- Cd4Zn2Se5Te in P3m1, neutral Cd-on-Zn antisite (CdZn) (next to 4 Se), 36-atom cell: HSE12s calculated widest band gap in the vicinity of the Fermi level 0.828 eV, calculated E_LUMO − E_HOMO 0.828 eV
- Sr2Pd2Ag(100) surface in P4/mbm, 18.5 Å film: TM (remark: doubtful: it includes the strain energy of another functional's geometry) surface formation energy 0.93 J m⁻²
- Ni7PtAl4 in Pm: r2SCAN average distance between Pt and its 13 nearest neighbours 2.634 angstrom, average distance between Ni and its 13 nearest neighbours 2.597 angstrom
- TaCuZn2, (110) film, about 8 Å thick, with Co for the outermost Cu: WC E_vac − EF 3.82 eV